[r2SCAN+rVV10] InZn2PSe2 [P3m1]: density = 5.10 g cm⁻³, energy above the convex hull of competing phases = 19 meV/atom, cohesive energy per atom = 3.14 eV per atom